Computed values

compound & symmetry & case & method & remark & result \\
\hline
gaseous TiEtCl & - & name: chloro(ethyl)titanium & binary-encounter-Bethe (BEB) theory on Hartree-Fock orbitals with an ωB97M-V threshold & not checked against measurements; its ionization threshold is unsure & σ_ion (total, electron impact, 8 eV) 0.0784 Å²; σ_ion (total, electron impact, 12 eV) 1.01 Å² \\
ZnTe & F-43m & interstitial H next to interstitial H, charge 0, nearly D2d symmetry, local vibrational mode: the 3rd highest of 4, mainly a rattling of the whole H2 molecule & r2SCAN & - & harmonic wavenumber 539 cm⁻¹; harmonic mode frequency ω (64-site supercell, Brillouin zone sampled at one point) 533 cm⁻¹; harmonic vibrational frequency of the doubly deuterated defect (both H → D) 383 cm⁻¹ \\
tetragonal (P4mm) BaTiO3(001) sandwiched between short-circuited Al(001) electrodes & - & 16 cation planes thick, ending in TiO2 below and BaO above, fcc Al strained to fit the film, started as one domain, polarized away from the top interface, planes counted from the interface that the polarization points away from & r²SCAN+rVV10 & not checked against measurements; an electrode reconstructed & cation–anion polar displacement along the film normal in cation plane 1 0.51 Å; cation–anion polar displacement along the film normal in cation plane 2 0.19 Å; cation–anion polar displacement along the film normal in cation plane 3 0.17 Å; cation–anion polar displacement along the film normal in cation plane 4 0.17 Å; cation–anion polar displacement along the film normal in cation plane 5 0.14 Å; cation–anion polar displacement along the film normal in cation plane 6 0.15 Å \\
In2O3 with an amorphous structure & - & O atom (bonded to 4 In; 3.03 Å from the defect) at an O vacancy holding one H (charge -1; as H on metal; the missing O was bonded to 4 In; nearest metals In at 1.9 Å, In at 2.2 Å, In at 2.4 Å, In at 2.4 Å and In at 3.4 Å) & r2SCAN & such values missed their lab check; a learned potential made the glass; it may ionize in a larger cell; metals trap two of the electrons, and in HSE06 such forms are almost never as stable as charge +1; includes a lasting rearrangement of the glass & ¹⁷O quadrupole coupling constant (C_Q) -1.69 MHz; asymmetry ηQ of the quadrupole coupling tensor 0.81 \\
wurtzite ZnO with Cd on 8.33% of the cation sites & - & (0001) film at +1% biaxial strain, one quasi-random Zn44Cd4O48 cell & r²SCAN+rVV10 & - & mean Born effective charge of Zn, ⊥ c 2.12 e; average cc component of the Born effective charge tensor of Zn 2.14 e; mean Born effective charge of Cd, ⊥ c 2.21 e; average cc component of the Born effective charge tensor of Cd 2.24 e; mean Born effective charge of O, ⊥ c -2.13 e; average cc component of the Born effective charge tensor of O -2.15 e \\
cubic Y2O3 & Ia-3 & Al on Y's site next to F on O's site, charge +1, C1 symmetry, local vibrational mode: the only one, mainly a stretch of O-Al & r2SCAN & may lie within the host's longitudinal optical band & mode kinetic energy fraction on O at 1.82 Å from the defect's Al 0.42; fraction of the mode's kinetic energy localized on the defect's Al atom 0.19; fraction of the mode's kinetic energy on a nearby O atom 0.08 \\
cleavage of the Ge–O bond by HF in water for the GeF3-OSiH3 cluster model of oxidized SiGe & - & 3 further explicit waters, etchant at 1 mol/L, associative path & PBE0-D3(BJ)/SMD//B3LYP-D4 & this method missed its lab check & relative Gibbs energy of intermediate 1 (adduct, 25 °C, separated reactants = 0) -23.1 kJ/mol; ΔG(TS2, Ge–O formation + H transfer) vs. separated reactants at 25 °C -11.1 kJ/mol \\
InP & No. 216 & ordered alloy formed by replacing 1 out of every 8 In atoms with Mg, neutral In7MgP8 cell of symmetry F-43m, in tension along [111], other stresses relaxed & r2SCAN & - & true axial stress σt under 15% tensile strain 12.0 GPa; true axial stress σt under 16.6% tensile strain 12.3 GPa; true axial stress σt under 17.5% tensile strain 12.2 GPa; true axial stress σt under 18.1% tensile strain 12.0 GPa; true axial stress σt under 18.8% tensile strain 11.0 GPa; true axial stress σt under 20% tensile strain 7.87 GPa \\
zinc-blende GaSb & F-43m & Ga on Sb's site, in its lowest form at each charge & DD-r²SCAN & not checked against measurements & (2-/-) CTL above the VBM 0.19 eV; pressure coefficient of ε(-1/-2) − EV 4 meV/GPa; ∂(E_CBM − ε(-1/-2))/∂P 141 meV/GPa \\
initially bare amorphous InGaZnO4, then with 7.7 HF per nm² added & - & recoil ejection of H2O from the surface, kick along the outward normal to the group H2O as a whole, which has 1 O-Zn bond to the surface and whose O lies 0.65 Å below the highest atom, 1.16 nm² cell at 0 K, one trajectory after a recoil of 1.765 eV & r²SCAN molecular dynamics & may be off, as the trajectory didn't conserve energy well; a learned potential made the glass & potential energy change at 133.3 fs 1.36 eV; potential energy change at 158.8 fs 1.39 eV \\
FE Hf0.5Zr0.5O2(111) (Pca2_1) between (111)-oriented iridium plates with no voltage across them & - & 6 cation planes thick, ordered alloy, fcc Ir strained to fit the film, abrupt single-domain model, polarization counted from cubic fluorite, with 1/2 N added for each outermost cation at its top interface, polarized away from the top interface & r²SCAN+rVV10 & not checked against measurements; includes any change in the interface's reconstruction & uncorrected N incorporation energy at the stoichiometric interface, referenced to N2 at 0 K 0.31 eV per N added \\
SiO2 on Si0.5Ge0.5(001) coherently strained to Si & - & Si dangling bond (backed by two Si and one Ge, a centre of the Pb family) with N in place of the Si near the interface, 0.9 Å into the Si0.5Ge0.5 from interface 1 & HISS & one site in one model; one charge is only metastable; the same calculation in HSE06 missed its lab check & thermodynamic charge transition level ε(0/-1) referenced to the Si0.5Ge0.5 valence band maximum 1.59 eV; thermodynamic charge transition level ε(0/-2) referenced to the Si0.5Ge0.5 valence band maximum 1.47 eV; thermodynamic charge transition level ε(-1/-2) referenced to the Si0.5Ge0.5 valence band maximum 1.35 eV \\
free-standing HfO2 slab (parent phase: tetragonal P42/nmc, orientation: (001), cation layers: 6) & - & indexed on a 3.6 × 3.6 × 5.2 Å cell, with 1 × (O replaced by 2 Cl) on each face per 25 Å² cell & r²SCAN+rVV10 & not checked against measurements; it may have no barrier to the lower form; only metastable; the k-mesh can miss a band edge & ionization energy averaged over both surfaces 7.88 eV; mean electron affinity of the two faces 4.32 eV \\
ZnO in the NaCl (B1) structure containing 4.17% cobalt on the metal sites & - & stress-free, one quasi-random Zn46Co2O48 cell & r²SCAN+rVV10 & - & Q_Bader(Zn), mean 1.34 e; Q_Bader(Co), mean 1.33 e; Q_Bader(O), mean -1.34 e \\
bare Cu(111) & - & adsorbed product of the step OH* → O* + H* (earlier: OH is adsorbed alone), coverage 1.14 per nm² & r²SCAN on r²SCAN+rVV10 geometries & the product may have lower forms & post-adsorption work function φ 5.11 eV \\
SiO2 (amorphous, ordinary density, from bond switching) & - & one HF molecule, at one cell's bottleneck, in a ring of 7 Si and 7 O atoms, centred 2.38 Å from the nearest atom of the undisturbed glass, closest contact H to O 1.57 Å & transition-state theory on r²SCAN+rVV10 & not checked against measurements; the glass is a bond-switching model; may hold only below about 10^3 Pa; uncertain by an order of magnitude or more; a real film may be far more permeable & common logarithm of that cell's permeation coefficient in mol/(m s Pa) for a dilute gas at 25 °C -13.0 \\
A-type La2O3 & - & antimony on the lanthanum site (SbLa), net spin 0 μB at charge +2 and 1 μB at charge +1, in a metastable form at charge +1 & HISS & one charge is never the lowest (negative U); this method missed its lab check & (+/2+) CTL above the VBM 4.02 eV; (+/2+) CTL below the CBM 1.87 eV \\
initially bare Co(0001), after adsorbing 14.3 Cl per nm² & - & 0.63 nm² cell & r²SCAN+rVV10 & a rebuilt layer, which a real surface needn't reach & Bader charge before modification (mean), lifted surface Co bonded to 4 added Cl -0.02 e; final mean Bader charge on lifted surface Co with 4 bonds to added Cl 1.22 e \\
SiC & No. 216 & substitutional B on the C site at the Si core of the Lomer edge dislocation, Burgers vector 1/2⟨110⟩, line along ⟨110⟩, glide plane (001), core structure: 5/7 ring, one defect per 12.3 Å of line & r2SCAN & the crystal between the cell's cores is strongly sheared & shortest bond length of B at the dislocation core in the -1 charge state 1.99 Å; q_Löwdin(B) at the dislocation core, defect charge q = -1 -0.94 e; core-centre distance of the minimum-energy site, charge -1 1.2 Å; ΔV/V (Voronoi) of its most favorable site in the clean core (q = -1) 32.7 % \\
hydroxylated α-Al2O3(0001), with 15.3 bridging OH per nm² & - & reaction O-H* + GeBr4 → O-GeBr3* + HBr (first ligand exchange), 1.37 nm² cell & r²SCAN+rVV10 & this method missed its lab check on barriers; a lower path may exist; the saddle covers only part of the step & ΔE‡ relative to the adsorbed reactants 0.74 eV; ΔETS (vs. separated reactants) 0.19 eV; overall energy barrier including desorption (largest rise from any state to a subsequent one) 0.88 eV \\
zinc-blende GaP & F-43m & O on P's site next to Te on P's site, charge +1, spin 1/2, about C1 symmetry, nucleus: Ga with 1 O at 1.95 Å, 2 P at 2.34 to 2.37 Å and 1 Te at 2.67 Å, 3.76 Å from the atom with the most spin & HSE06 & this charge is never the stable one; the isotropic part lacks core polarization & principal value of A(⁶⁹Ga) closest to zero 97.4 MHz; gallium-69 hyperfine parameter along the principal axis of second-strongest coupling 99.0 MHz; ⁶⁹Ga principal hyperfine coupling constant (largest in magnitude) 112 MHz \\
a single Ag adatom on Ge(100)-(2×1), with one H on each dimer atom & - & - & HSE06+D3(BJ)//r²SCAN+rVV10 & the same calculation in r2SCAN+rVV10 missed its lab check on metal adatoms; it lies within the top layers, so is no ordinary adatom & ΔE_ads from the free atom (negative = exothermic) -1.033 eV \\
AlCl3* → AlCl2* + Cl* step on Al-terminated Al3Ta(110) at a CH3 precoverage of 8.6 nm⁻² & - & 1.4 nm² cell & harmonic transition-state theory on RPBE//rev-vdW-DF2 & the layer has a lower arrangement that the search missed; any barrier to entering the layer is left out; no saddle was found on the path; may be too fast, as any rise to the separated fragments isn't counted & log10(reaction probability per collision from the gas) at 300 °C, site blocking by the layer ignored -31.8 \\
the reaction cyclo[C(CH3)(SiCl3)CHCHCHCH]* → cyclo[C(CH3)(SiCl2)CHCHCHCH]* + Cl* on Si-terminated HfSi(210) (axes b < c < a) & - & - & RPBE//rev-vdW-DF2 & the reactant is unbound in this method, so this means little & activation energy from the adsorbed reactant 1.09 eV \\